| Formula | Symmetry | Case | Theory | Result | experimental value |
|---|---|---|---|---|---|
| brannerite-type MnV2O6 | - | - | r2SCAN+U | ρ_calc 4.13 g/cm3; signed distance to the hull of all other phases (positive above) -16 meV atom⁻¹ | - |
| Bi12MoSb11Te36 | P1, triclinic | - | r2SCAN+rVV10 | ρ_calc 6.99 g/cm3; signed distance to the hull of all other phases (positive above) 37 meV atom⁻¹; cohesive energy 2.80 eV atom⁻¹ | - |
| CdAl | P6_3/mmc, hexagonal | - | DFT-r2SCAN | ρ_calc 6.02 g/cm3; signed distance to the hull of all other phases (positive above) 69 meV atom⁻¹; cohesive energy 2.26 eV atom⁻¹; DOS(E_F) 0.28 per eV per atom | - |
| TiGeSe3 | Fddd, orthorhombic | - | r2SCAN+rVV10 | ρ_calc 5.14 g/cm3; signed distance to the hull of all other phases (positive above) 40 meV atom⁻¹; cohesive energy 4.26 eV atom⁻¹ | - |
| CaPtSiO5 | P-1, triclinic | - | DFT-r2SCAN | ρ_calc 6.17 g/cm3; cohesive energy 5.57 eV atom⁻¹ | - |
| MgSb2Te4 | Fd-3m, cubic | - | r2SCAN+rVV10 | ρ_calc 5.34 g/cm3; signed distance to the hull of all other phases (positive above) 87 meV atom⁻¹; cohesive energy 2.79 eV atom⁻¹ | - |
| In2TeSe2 | I4_1md, tetragonal | - | r2SCAN+rVV10 | ρ_calc 5.05 g/cm3; signed distance to the hull of all other phases (positive above) 9 meV atom⁻¹; cohesive energy 3.22 eV atom⁻¹ | - |
| Ti3Re2O10 | P4_2/mnm, tetragonal | - | r2SCAN+U | ρ_calc 6.97 g/cm3; signed distance to the hull of all other phases (positive above) 68 meV atom⁻¹ | - |
| ReB2-type MnB2 | - | - | DFT-r2SCAN | ρ_calc 5.53 g/cm3; signed distance to the hull of all other phases (positive above) 107 meV atom⁻¹; cohesive energy 5.44 eV atom⁻¹; DOS(E_F) 0.23 per eV per atom | MnB2 (P6/mmm): density 5.3 g/cm³ |
| Heusler Au2MnAl | - | - | DFT-r2SCAN | ρ_calc 12.25 g/cm3; signed distance to the hull of all other phases (positive above) 16 meV atom⁻¹; cohesive energy 3.78 eV atom⁻¹; DOS(E_F) 0.36 per eV per atom | - |
| RbNbTeO6 | Imma, orthorhombic | - | DFT-r2SCAN | ρ_calc 4.89 g/cm3; signed distance to the hull of all other phases (positive above) -93 meV atom⁻¹; cohesive energy 5.00 eV atom⁻¹ | - |
| Ag2AlO2 | R-3m, rhombohedral | - | DFT-r2SCAN | ρ_calc 7.79 g/cm3; signed distance to the hull of all other phases (positive above) 53 meV atom⁻¹; cohesive energy 4.70 eV atom⁻¹; DOS(E_F) 0.07 per eV per atom | - |
| SrPoO3 | Pna2_1, orthorhombic | - | DFT-r2SCAN | ρ_calc 6.88 g/cm3; signed distance to the hull of all other phases (positive above) -26 meV atom⁻¹; cohesive energy 4.47 eV atom⁻¹ | - |
| Ti8Al23 | P-4m2, tetragonal | ISPIN = 1 | DFT-r2SCAN | ρ_calc 3.34 g/cm3; cohesive energy 4.23 eV atom⁻¹; DOS(E_F) 0.398 per eV per atom | - |
| Zn3SeO6 | R-3, rhombohedral | - | r2SCAN+rVV10 | ρ_calc 5.96 g/cm3; signed distance to the hull of all other phases (positive above) 35 meV atom⁻¹; cohesive energy 3.74 eV atom⁻¹ | - |
| Ba3Ge2N4 | C2/m | - | DFT-r2SCAN | ρ_calc 5.76 g/cm3; cohesive energy 4.21 eV atom⁻¹ | - |
| Sc2TeO6 | P321, trigonal | - | DFT-r2SCAN | ρ_calc 4.88 g/cm3; signed distance to the hull of all other phases (positive above) -77 meV atom⁻¹; cohesive energy 5.74 eV atom⁻¹ | - |
| W8HSe16 | P-6m2, hexagonal | - | DFT-r2SCAN | ρ_calc 8.70 g/cm3; cohesive energy 4.79 eV atom⁻¹; DOS(E_F) 0.182 per eV per atom | - |
| CsSc26C20 | Fm-3m | - | DFT-r2SCAN | ρ_calc 3.61 g/cm3; signed distance to the hull of all other phases (positive above) 177 meV atom⁻¹; cohesive energy 5.93 eV atom⁻¹; DOS(E_F) 0.59 per eV per atom | - |
| V3GaSi5 | P3_121, trigonal | - | DFT-r2SCAN | ρ_calc 5.22 g/cm3; signed distance to the hull of all other phases (positive above) 46 meV atom⁻¹; cohesive energy 4.86 eV atom⁻¹; DOS(E_F) 0.33 per eV per atom | - |
| ScIrMo2O8 | C2/m, monoclinic | - | r2SCAN+U | ρ_calc 6.82 g/cm3; signed distance to the hull of all other phases (positive above) 61 meV atom⁻¹ | - |
| V2O5 | C2/m, monoclinic | - | r2SCAN+D4 | ρ_calc 3.20 g/cm3; signed distance to the hull of all other phases (positive above) 46 meV atom⁻¹ | V2O5 (Pmmn): density 3.32 g/cm³ (293 K) |
| tellurantimony (Sb2Te3) | - | - | optB88-vdW | ρ_calc 6.11 g/cm3 | density 6.29 g/cm³ (solid at its melting point) |
| RhSn12Ge3O31F | Fmm2, orthorhombic | - | DFT-HSE06 | ρ_calc 6.81 g/cm3 | - |
| AgMo2O6 | Pm | - | DFT-r2SCAN | ρ_calc 5.29 g/cm3; signed distance to the hull of all other phases (positive above) 82 meV atom⁻¹; cohesive energy 5.22 eV atom⁻¹; DOS(E_F) 0.15 per eV per atom | - |
| LiGeTaWO8 | P-42_1m, tetragonal | - | DFT-r2SCAN | ρ_calc 7.35 g/cm3; signed distance to the hull of all other phases (positive above) 22 meV atom⁻¹; cohesive energy 6.11 eV atom⁻¹ | - |
| Ba23CdIn16P32 | P2, monoclinic | ISPIN = 1 | HSEsol | ρ_calc 4.85 g/cm3 | - |
| Rb2Sc6Se6S3 | P-31m, trigonal | - | DFT-r2SCAN | ρ_calc 3.90 g/cm3; signed distance to the hull of all other phases (positive above) 51 meV atom⁻¹; cohesive energy 4.87 eV atom⁻¹; DOS(E_F) 0.30 per eV per atom | - |
| Mn5Co3B32 | P2/m, monoclinic | - | DFT-r2SCAN | ρ_calc 4.59 g/cm3; signed distance to the hull of all other phases (positive above) 38 meV atom⁻¹; DOS(E_F) 0.14 per eV per atom | - |
| RePt2 | P-3m1, trigonal | - | r2SCAN+rVV10 | ρ_calc 21.50 g/cm3; signed distance to the hull of all other phases (positive above) 99 meV atom⁻¹; cohesive energy 6.82 eV atom⁻¹; DOS(E_F) 0.88 per eV per atom | - |
| LaMnTi2O6 | P4_2/nmc, tetragonal | - | DFT-r2SCAN | ρ_calc 5.62 g/cm3; signed distance to the hull of all other phases (positive above) 41 meV atom⁻¹; cohesive energy 6.53 eV atom⁻¹; DOS(E_F) 0.22 per eV per atom | - |
| In3TiSe3S2 | Pm, monoclinic | - | r2SCAN+rVV10 | ρ_calc 5.39 g/cm3; signed distance to the hull of all other phases (positive above) 143 meV atom⁻¹; cohesive energy 3.82 eV atom⁻¹; DOS(E_F) 0.25 per eV per atom | - |